crystal	case	theory	remark	result
TiN (100), bare	reaction [C4H9S]* + TiBr4 → Br* + [C4H9S]TiBr3 at a full inhibitor layer of butanethiol (bound by BuSH → C4H9S* + ½ H2; 5.6 per nm²), simulation cell cross-section 1.78 nm²	optB88-vdW//r²SCAN+rVV10	not checked against measurements; a higher saddle may lie on the way; from a constrained structure, not a true saddle; the reference layer relaxed to a lower form; the top may be a constrained point on the way into the layer	transition-state energy (relative to the separated reactants) 2.48 eV
bare tungsten(110)	reaction Hf(MeCp)2Me2 → Hf(MeCp)Me2* + MeCp* (Hf(MeCp)2Me2 = dimethylbis(methylcyclopentadienyl)hafnium) at a full inhibitor layer of butanethiol (bound by BuSH → C4H9S* + ½ H2; 6.1 per nm²), simulation cell cross-section 1.48 nm²	r²SCAN+rVV10	not checked against measurements; a structure isn't fully relaxed; a surface atom is drawn up, over an unknown barrier; its electronic state is in doubt; the inhibitors move aside, over an unknown barrier; the top may be a constrained point on the way into the layer	transition-state energy (relative to the separated reactants) 9.79 eV
bare Ru(0001)	reaction Ru(tmm)(CO)3 → Ru(tmm)(CO)2* + CO* (Ru(tmm)(CO)3 = tricarbonyl(trimethylenemethane)ruthenium) at a full inhibitor layer of butyl(dimethylamino)dimethylsilane (bound by SiMe2(nBu)(NMe2) → SiC8H20N* + ½ H2; 1.9 per nm²), 1.57 nm² cell	r²SCAN+rVV10	not checked against measurements; the inhibitors move aside, over an unknown barrier; the top may be a constrained point on the way into the layer	transition-state energy (relative to the separated reactants) -0.08 eV; shift of the transition-state energy by the inhibitor (inhibited less uninhibited surface, each at its best site) 3.86 eV
amorphous Si3N4 with 4.3 NH2 and 4.3 NH per 100 Å² of surface	reaction [C9H21NO3Si]H* + Ru(EtCp)2 → [C9H21NO3Si]Ru(EtCp)* + EtCpH (Ru(EtCp)2 = bis(ethylcyclopentadienyl)ruthenium) at a full inhibitor layer of (3-aminopropyl)triethoxysilane (bound by APTES → SiC9H22NO3* + H*; 1.7 per nm²), less one molecule per cell,, simulation cell cross-section 1.16 nm²	optB88-vdW//r²SCAN+rVV10	not checked against measurements; its edge-sharing tetrahedra may be unusually reactive; one patch of a glass that a learned potential made; the slab has a lower form	transition-state energy (relative to the separated reactants) 1.72 eV; activation barrier (from the adsorbed state) 3.24 eV; reaction energy (from the separated reactants to the adsorbed products) 1.30 eV; reaction energy (from the separated reactants to the separated products) 2.16 eV